Computed values

Within DFT (r2SCAN), Zr4IrCu (P4/mmm) is found to have a magnetisation μ0M of 0.006 T and a DOS spin polarization at EF of 4 %.

Au2ScYSi2 (P3m1) was studied in DFT (r2SCAN), where its ρλ product along the least favorable axis equals 136 ×10⁻¹⁶ Ω m².

Within DFT (r2SCAN), Pt4IrRh3 (I4/mmm) is found to have a bare Drude plasma energy of 7.78 eV, a lowest bare plasma energy over all polarisations of 7.73 eV, a plasmonic FOM (−Re ε/Im ε) at 633 nm of 1.1, a solar absorptivity of the opaque material of 18 %, a light transmittance τv of a 10 nm layer of 13 % and a width of the energy range where the principal components of Re ε differ in sign of 0.00 eV.

SnBeNa2As2 (P3m1) was studied in DFT (r2SCAN), where its calculated VBM–CBM gap equals 0.87 eV.

Within r²SCAN+rVV10, La6CuSe5 (C2/m) is found to have a ⟨q_Bader⟩(La) of 1.52 e, a ⟨q_Bader⟩(Cu) of -1.68 e and a ⟨q_Bader⟩(Se) of -1.48 e.

PdMn2Te4 (Fd-3m) was studied in r²SCAN+rVV10, where its total DOS at the Fermi energy calculated with SOC equals 0.42 per eV per atom.

Within DFT (r2SCAN), Rh9WTi2 (P4/mmm) is found to have a ΔHf of -0.56 eV atom⁻¹.

Within r²SCAN+rVV10, Y4GeSbSe2 (P2/m) is found to have a lightness (L*) of 65, an a* of 1, a b* (CIELAB color) of 1 and a C* (CIELAB color) of 1.

Within r²SCAN+rVV10, SbTe3 (P4/mmm) is found to have an ε2 at 0.5 eV excluding the intraband (Drude) term of 85, an ε2 at 0.75 eV excluding the intraband (Drude) term of 59, an ε2 at 1 eV excluding the intraband (Drude) term of 32, an ε2 at 1.25 eV excluding the intraband (Drude) term of 17, an ε2 at 1.5 eV excluding the intraband (Drude) term of 9.4 and an ε2 at 2 eV excluding the intraband (Drude) term of 3.9.

Fe11VLa (Imm2) was studied in DFT (r2SCAN), where its ρλ product along the least favorable axis equals 24.9 ×10⁻¹⁶ Ω m² and its spin polarization of the current equals 57 %.

Within r²SCAN+rVV10, TlTaSBr4 (C2) is found to have a number of 6s electrons per thallium atom in filled states of 2.0, a barycentre of the filled part of the Tl 6s band referenced to the valence band edge Ev of -3.60 eV, a number of 6p electrons per thallium atom in filled states of 0.7, a number of 5d electrons per tantalum atom in filled states of 3.5, a number of 3p electrons per sulfur atom in filled states of 4.4 and a barycentre of the filled part of the S 3p band referenced to the valence band edge Ev of -1.92 eV.

Within DFT (r2SCAN), K2NF7 (P-1) is found to have a magnetization M of 0.20 μB per atom.

NpBa3KS6 (R-3c) was studied in r²SCAN+rVV10, where its V/N equals 28.8 Å³/atom.

Ga2AuPtY (P4/nmm) was studied in DFT (r2SCAN), where its nearest-neighbour Pt–Ga distance equals 2.41 Å, its nearest-neighbour Au–Ga distance equals 2.59 Å and its nearest-neighbour Y–Pt distance equals 3.22 Å.

Within DFT (r2SCAN), Sn3AlZr5 (P63/mcm) is found to have a modulus of rigidity of 73.3 GPa, an E of 181 GPa, a negative ratio of transverse to axial strain of 0.23, a density of 7.19 g cm⁻³, a K of 113 GPa and a universal elastic anisotropy index of 0.03.

Within DFT (r2SCAN), Ga4Au2YCa (Amm2) is found to have a bulk modulus B0 of 89 GPa.

Within DFT (r2SCAN), Zr2Ti4Zn3C3 (C2/c) is found to have an electric field gradient (EFG) Vzz at zirconium nuclei of 6.37 ×10²¹ V/m², a Zr-site field-gradient asymmetry parameter of 0.04, an abs(CQ) for Zr of 27.1 MHz and a position of the highest-frequency peak in the zirconium NQR spectrum of 8.13 MHz.

C10H16N4O5 (C2/c) was studied in hybrid DFT (HSE06), where its calculated VBM–CBM gap equals 4.92 eV.

Within DFT (r2SCAN), Ir7Mg4P6 (Im-3m) is found to have a spectral reflectance R(λ) at 450 nm of 48 %, a spectral reflectance R(λ) at 550 nm of 50 %, a spectral reflectance R(λ) at 633 nm of 48 % and a spectral reflectance R(λ) at 650 nm of 47 %.

TiHgTeO6 (P-31c) was studied in DFT (r2SCAN), where its electric field gradient (EFG) Vzz at oxygen nuclei equals 9.17 ×10²¹ V/m², its O-site field-gradient asymmetry parameter equals 0.68, its abs(CQ) for O equals 5.68 MHz and its position of the highest-frequency peak in the oxygen NQR spectrum equals 1.58 MHz.

UCr2Rb2O10 (P-1) was studied in DFT (r2SCAN), where its number of 5f electrons per uranium atom in filled states equals 2.6, its barycentre of the filled part of the U 5f band referenced to the valence band edge Ev equals -1.61 eV, its number of 2p electrons per oxygen atom in filled states equals 4.6 and its barycentre of the filled part of the O 2p band referenced to the valence band edge Ev equals -2.01 eV.

HgFeCl14 (C2) was studied in r²SCAN+rVV10, where its me* equals 18.00 mₑ.

Sn3La10As3 (P-62m) was studied in DFT (r2SCAN), where its total DOS at the Fermi energy calculated with SOC equals 0.77 per eV per atom.

Within hybrid DFT (HSE06), RbCmSe2 (R-3m) is found to have a calculated VBM–CBM gap of 2.71 eV.